Computed values

| Compound | Space group | Case | observed | Method | Remark | Result |
|---|---|---|---|---|---|---|
| GaF3 | - | (10-10)-oriented film, ~7 Å thick, outermost F replaced by H | - | HSE06 | - | ionization potential 9.90 eV |
| VGaO4 | C2/m | (001) facet, 12.4-Å-thick slab | - | PBEsol | - | ionization potential 7.00 eV |
| Zn3Ca2Sr | P4/mmm | (110) facet, 7.8-Å-thick slab | - | r2SCAN | - | work function Φ 2.99 eV |
| Ga2In3Sc3N8 | Cm | - | - | DSH | - | computed largest eigenvalue gap in the neighborhood of the Fermi level 2.376 eV; computed energy gap between occupied and unoccupied states 2.376 eV |
| Ga3PtSr | Cmcm | (100) facet, 12.6-Å-thick slab | - | HSE06 | doubtful | DOS within ~0.2 eV of EF 0.312 states/eV per atom |
| Sn2Cd2Ag3CuSe8 | C2 | - | - | B1WC | doubtful: it includes the strain energy of another functional's geometry | mixing energy relative to Cu2CdSnSe4 and Ag2CdSnSe4 in the I-42m structure 2.880 meV per atom |
| ZrTiCN | R3m | neutral point defect Ti_Zr, 28-atom supercell, referenced to the pure elements | - | TPSS | doubtful: it includes the strain energy of another functional's geometry | energy of formation 0.22 eV |
| AuPd9Mg2 | P4/mmm | point defect Ga_Au, 1 of 4 replaced | - | HSE06 | - | DOS within ~0.4 eV of EF 0.616 states/eV per atom |
| NaH | Fm-3m | - | formation enthalpy -56.3 kJ/mol (rock-salt, 298 K) | PET-OMAD-S (machine-learned potential) | - | ΔEf -0.21 eV/atom |
| Cu2MoTe4 | I-4 | neutral Te vacancy, 35-atom cell, from the pure elements | - | r2SCAN+rVV10 | - | energy of formation 2.90 eV |
| double perovskite YBa2SbO6 | - | point defect Sn_Sb, 1 of 4 replaced | - | LDA | doubtful | cell spin magnetic moment 0.122 Bohr magnetons; largest on-site spin moment 0.010 Bohr magnetons |
| AlIn4P3Sb2 | I-4m2 | point defect Te_Sb, 1 of 6 replaced | - | HSE06 | doubtful: the k-mesh, or the interpolation on it, may be too coarse | computed largest eigenvalue gap in the neighborhood of the Fermi level 0.784 eV |